{"formula": "BeSO4 (beryllium sulphate)", "sg": "I-4", "xc": "r2SCAN meta-GGA", "vibrational free energy at 50 K [meV/atom]": 111, "vibrational free energy at 100 K [meV/atom]": 111, "vibrational free energy at 200 K [meV/atom]": 105, "vibrational free energy at 298 K [meV/atom]": 95, "vibrational free energy at 600 K [meV/atom]": 35, "vibrational free energy at 1000 K [meV/atom]": -92}
{"formula": "EuCl3·6H2O", "sg": "P2/c", "xc": "r2SCAN+rVV10", "vibrational free energy at 50 K [meV/atom]": 190, "vibrational free energy at 100 K [meV/atom]": 188, "vibrational free energy at 200 K [meV/atom]": 179, "vibrational free energy at 298 K [meV/atom]": 164, "vibrational free energy at 600 K [meV/atom]": 92, "vibrational free energy at 1000 K [meV/atom]": -47}
{"formula": "CaVF4", "sg": "I41md", "xc": "r2SCAN+U", "vibrational free energy at 50 K [meV/atom]": 49, "vibrational free energy at 100 K [meV/atom]": 47, "vibrational free energy at 200 K [meV/atom]": 35, "vibrational free energy at 298 K [meV/atom]": 14, "vibrational free energy at 600 K [meV/atom]": -90, "vibrational free energy at 1000 K [meV/atom]": -285}
{"formula": "double perovskite Sr2DyRuO6", "xc": "r2SCAN meta-GGA", "vibrational free energy at 50 K [meV/atom]": 56, "vibrational free energy at 100 K [meV/atom]": 54, "vibrational free energy at 200 K [meV/atom]": 42, "vibrational free energy at 298 K [meV/atom]": 22, "vibrational free energy at 600 K [meV/atom]": -78, "vibrational free energy at 1000 K [meV/atom]": -267}
{"formula": "RbNaTiO3", "sg": "C2/c", "xc": "r2SCAN meta-GGA", "vibrational free energy at 50 K [meV/atom]": 58, "vibrational free energy at 100 K [meV/atom]": 55, "vibrational free energy at 200 K [meV/atom]": 43, "vibrational free energy at 298 K [meV/atom]": 22, "vibrational free energy at 600 K [meV/atom]": -79, "vibrational free energy at 1000 K [meV/atom]": -269}
{"formula": "ordered Hg0.25Zn0.75S", "sg": "Pmn21", "xc": "r2SCAN meta-GGA", "vibrational free energy at 50 K [meV/atom]": 36, "vibrational free energy at 100 K [meV/atom]": 31, "vibrational free energy at 200 K [meV/atom]": 12, "vibrational free energy at 298 K [meV/atom]": -17, "vibrational free energy at 600 K [meV/atom]": -148, "vibrational free energy at 1000 K [meV/atom]": -380}
{"formula": "AgScO2", "sg": "P63/mmc", "xc": "r2SCAN meta-GGA", "vibrational free energy at 50 K [meV/atom]": 58, "vibrational free energy at 100 K [meV/atom]": 55, "vibrational free energy at 200 K [meV/atom]": 43, "vibrational free energy at 298 K [meV/atom]": 23, "vibrational free energy at 600 K [meV/atom]": -76, "vibrational free energy at 1000 K [meV/atom]": -265}
{"formula": "Sr2CaSe3", "sg": "P-3m1", "xc": "r2SCAN+rVV10", "vibrational free energy at 50 K [meV/atom]": 24, "vibrational free energy at 100 K [meV/atom]": 19, "vibrational free energy at 200 K [meV/atom]": -4, "vibrational free energy at 298 K [meV/atom]": -38, "vibrational free energy at 600 K [meV/atom]": -188, "vibrational free energy at 1000 K [meV/atom]": -446}
{"formula": "Ti2InN MAX phase", "xc": "r2SCAN meta-GGA", "vibrational free energy at 50 K [meV/atom]": 54, "vibrational free energy at 100 K [meV/atom]": 52, "vibrational free energy at 200 K [meV/atom]": 41, "vibrational free energy at 298 K [meV/atom]": 21, "vibrational free energy at 600 K [meV/atom]": -78, "vibrational free energy at 1000 K [meV/atom]": -266}
{"formula": "Zr5Ga2C3", "sg": "R-3m", "xc": "r2SCAN meta-GGA", "vibrational free energy at 50 K [meV/atom]": 53, "vibrational free energy at 100 K [meV/atom]": 50, "vibrational free energy at 200 K [meV/atom]": 37, "vibrational free energy at 298 K [meV/atom]": 16, "vibrational free energy at 600 K [meV/atom]": -89, "vibrational free energy at 1000 K [meV/atom]": -285}
{"formula": "NpPS4", "sg": "I41/acd", "xc": "r2SCAN meta-GGA", "vibrational free energy at 50 K [meV/atom]": 45, "vibrational free energy at 100 K [meV/atom]": 41, "vibrational free energy at 200 K [meV/atom]": 24, "vibrational free energy at 298 K [meV/atom]": -2, "vibrational free energy at 600 K [meV/atom]": -122, "vibrational free energy at 1000 K [meV/atom]": -339}
{"formula": "BaB4S7", "sg": "Pmn21", "xc": "r2SCAN meta-GGA", "vibrational free energy at 50 K [meV/atom]": 70, "vibrational free energy at 100 K [meV/atom]": 68, "vibrational free energy at 200 K [meV/atom]": 60, "vibrational free energy at 298 K [meV/atom]": 44, "vibrational free energy at 600 K [meV/atom]": -41, "vibrational free energy at 1000 K [meV/atom]": -207}
{"formula": "RbEuI3", "sg": "Cmcm", "xc": "r2SCAN+rVV10", "vibrational free energy at 50 K [meV/atom]": 9, "vibrational free energy at 100 K [meV/atom]": -3, "vibrational free energy at 200 K [meV/atom]": -43, "vibrational free energy at 298 K [meV/atom]": -95, "vibrational free energy at 600 K [meV/atom]": -301, "vibrational free energy at 1000 K [meV/atom]": -633}
{"formula": "C2H8B2F6LiNO", "sg": "Cmcm", "xc": "r2SCAN+rVV10", "vibrational free energy at 50 K [meV/atom]": 182, "vibrational free energy at 100 K [meV/atom]": 181, "vibrational free energy at 200 K [meV/atom]": 174, "vibrational free energy at 298 K [meV/atom]": 163, "vibrational free energy at 600 K [meV/atom]": 107, "vibrational free energy at 1000 K [meV/atom]": -10}
{"formula": "BaLa2O4", "sg": "Cmcm", "xc": "r2SCAN meta-GGA", "vibrational free energy at 50 K [meV/atom]": 41, "vibrational free energy at 100 K [meV/atom]": 37, "vibrational free energy at 200 K [meV/atom]": 22, "vibrational free energy at 298 K [meV/atom]": -4, "vibrational free energy at 600 K [meV/atom]": -124, "vibrational free energy at 1000 K [meV/atom]": -341}
{"formula": "Na2TcBr6", "sg": "P21/c", "xc": "r2SCAN+rVV10", "vibrational free energy at 50 K [meV/atom]": 21, "vibrational free energy at 100 K [meV/atom]": 14, "vibrational free energy at 200 K [meV/atom]": -14, "vibrational free energy at 298 K [meV/atom]": -53, "vibrational free energy at 600 K [meV/atom]": -218, "vibrational free energy at 1000 K [meV/atom]": -496}
{"formula": "ordered NiGe0.25Si0.75", "sg": "P21/m", "xc": "r2SCAN meta-GGA", "vibrational free energy at 50 K [meV/atom]": 45, "vibrational free energy at 100 K [meV/atom]": 43, "vibrational free energy at 200 K [meV/atom]": 32, "vibrational free energy at 298 K [meV/atom]": 11, "vibrational free energy at 600 K [meV/atom]": -94, "vibrational free energy at 1000 K [meV/atom]": -292}
{"formula": "Cs2TeI6 (cesium hexaiodotellurate)", "sg": "Fm-3m", "xc": "r2SCAN+rVV10", "vibrational free energy at 50 K [meV/atom]": 8, "vibrational free energy at 100 K [meV/atom]": -5, "vibrational free energy at 200 K [meV/atom]": -47, "vibrational free energy at 298 K [meV/atom]": -102, "vibrational free energy at 600 K [meV/atom]": -315, "vibrational free energy at 1000 K [meV/atom]": -657}
{"formula": "MgPt3O6", "sg": "Cmmm", "xc": "r2SCAN meta-GGA", "vibrational free energy at 50 K [meV/atom]": 75, "vibrational free energy at 100 K [meV/atom]": 73, "vibrational free energy at 200 K [meV/atom]": 66, "vibrational free energy at 298 K [meV/atom]": 51, "vibrational free energy at 600 K [meV/atom]": -27, "vibrational free energy at 1000 K [meV/atom]": -185}
{"formula": "SrYAgTe2Se", "sg": "Cmcm", "xc": "r2SCAN+rVV10", "vibrational free energy at 50 K [meV/atom]": 19, "vibrational free energy at 100 K [meV/atom]": 12, "vibrational free energy at 200 K [meV/atom]": -17, "vibrational free energy at 298 K [meV/atom]": -57, "vibrational free energy at 600 K [meV/atom]": -224, "vibrational free energy at 1000 K [meV/atom]": -507}
{"formula": "eta-Nb3Fe3N", "xc": "r2SCAN meta-GGA", "vibrational free energy at 50 K [meV/atom]": 46, "vibrational free energy at 100 K [meV/atom]": 44, "vibrational free energy at 200 K [meV/atom]": 32, "vibrational free energy at 298 K [meV/atom]": 10, "vibrational free energy at 600 K [meV/atom]": -98, "vibrational free energy at 1000 K [meV/atom]": -298}
{"formula": "pyrochlore thulium stannate", "xc": "r2SCAN meta-GGA", "vibrational free energy at 50 K [meV/atom]": 64, "vibrational free energy at 100 K [meV/atom]": 62, "vibrational free energy at 200 K [meV/atom]": 52, "vibrational free energy at 298 K [meV/atom]": 34, "vibrational free energy at 600 K [meV/atom]": -57, "vibrational free energy at 1000 K [meV/atom]": -234}
{"formula": "Mn3RhS6", "sg": "R-3", "xc": "r2SCAN meta-GGA", "vibrational free energy at 50 K [meV/atom]": 39, "vibrational free energy at 100 K [meV/atom]": 36, "vibrational free energy at 200 K [meV/atom]": 22, "vibrational free energy at 298 K [meV/atom]": -3, "vibrational free energy at 600 K [meV/atom]": -121, "vibrational free energy at 1000 K [meV/atom]": -335}
{"formula": "Sr2Cu(OH)6 (strontium hexahydroxocuprate(II))", "sg": "P21/c", "xc": "r2SCAN meta-GGA", "vibrational free energy at 50 K [meV/atom]": 158, "vibrational free energy at 100 K [meV/atom]": 156, "vibrational free energy at 200 K [meV/atom]": 148, "vibrational free energy at 298 K [meV/atom]": 134, "vibrational free energy at 600 K [meV/atom]": 63, "vibrational free energy at 1000 K [meV/atom]": -78}
{"formula": "Zn5In2S8", "sg": "I-4m2", "xc": "r2SCAN meta-GGA", "vibrational free energy at 50 K [meV/atom]": 38, "vibrational free energy at 100 K [meV/atom]": 34, "vibrational free energy at 200 K [meV/atom]": 17, "vibrational free energy at 298 K [meV/atom]": -10, "vibrational free energy at 600 K [meV/atom]": -135, "vibrational free energy at 1000 K [meV/atom]": -359}
{"formula": "KGdTe4", "sg": "P4/nbm", "xc": "r2SCAN+rVV10", "vibrational free energy at 50 K [meV/atom]": 17, "vibrational free energy at 100 K [meV/atom]": 9, "vibrational free energy at 200 K [meV/atom]": -22, "vibrational free energy at 298 K [meV/atom]": -64, "vibrational free energy at 600 K [meV/atom]": -238, "vibrational free energy at 1000 K [meV/atom]": -530}
{"formula": "NiInCr4S8", "sg": "F-43m", "xc": "r2SCAN meta-GGA", "vibrational free energy at 50 K [meV/atom]": 45, "vibrational free energy at 100 K [meV/atom]": 43, "vibrational free energy at 200 K [meV/atom]": 31, "vibrational free energy at 298 K [meV/atom]": 10, "vibrational free energy at 600 K [meV/atom]": -96, "vibrational free energy at 1000 K [meV/atom]": -294}
{"formula": "SrCo2Ge2", "sg": "I4/mmm", "xc": "r2SCAN meta-GGA", "vibrational free energy at 50 K [meV/atom]": 31, "vibrational free energy at 100 K [meV/atom]": 28, "vibrational free energy at 200 K [meV/atom]": 10, "vibrational free energy at 298 K [meV/atom]": -19, "vibrational free energy at 600 K [meV/atom]": -151, "vibrational free energy at 1000 K [meV/atom]": -385}
{"formula": "AgPdF6", "sg": "P-1", "xc": "r2SCAN meta-GGA", "vibrational free energy at 50 K [meV/atom]": 52, "vibrational free energy at 100 K [meV/atom]": 49, "vibrational free energy at 200 K [meV/atom]": 35, "vibrational free energy at 298 K [meV/atom]": 13, "vibrational free energy at 600 K [meV/atom]": -95, "vibrational free energy at 1000 K [meV/atom]": -294}
{"formula": "Mg2ZnO3", "sg": "Cc", "xc": "r2SCAN meta-GGA", "vibrational free energy at 50 K [meV/atom]": 70, "vibrational free energy at 100 K [meV/atom]": 69, "vibrational free energy at 200 K [meV/atom]": 62, "vibrational free energy at 298 K [meV/atom]": 48, "vibrational free energy at 600 K [meV/atom]": -30, "vibrational free energy at 1000 K [meV/atom]": -189}
{"formula": "La2O2(SeO4)", "sg": "C2/c", "xc": "r2SCAN meta-GGA", "vibrational free energy at 50 K [meV/atom]": 63, "vibrational free energy at 100 K [meV/atom]": 61, "vibrational free energy at 200 K [meV/atom]": 50, "vibrational free energy at 298 K [meV/atom]": 31, "vibrational free energy at 600 K [meV/atom]": -65, "vibrational free energy at 1000 K [meV/atom]": -248}
{"formula": "NiGaS2", "sg": "I212121", "xc": "r2SCAN meta-GGA", "vibrational free energy at 50 K [meV/atom]": 41, "vibrational free energy at 100 K [meV/atom]": 38, "vibrational free energy at 200 K [meV/atom]": 23, "vibrational free energy at 298 K [meV/atom]": -2, "vibrational free energy at 600 K [meV/atom]": -119, "vibrational free energy at 1000 K [meV/atom]": -334}